orthorhombic Au4CsRbAsP (F222) by HSE06 (remark: doubtful: it includes the strain energy of another functional's geometry) -> ΔH_mix relative to RbCsAu4P2 (I-4m2) and RbCsAu4As2 (I-4m2) 0.437 meV atom⁻¹